Task: estimate the ωB97X-D3(BJ) result for gaseous SF3Br⁻ (doublet, anion of: bromotrifluorosulfur).
Answer: shortest S-F distance (center to ligand) 1.600 Å, longest S-F distance (center to ligand) 1.726 Å, S-Br distance 2.755 Å, smallest Br-S-F angle 90 degrees, largest Br-S-F angle 95 degrees and smallest F-S-F angle 87 degrees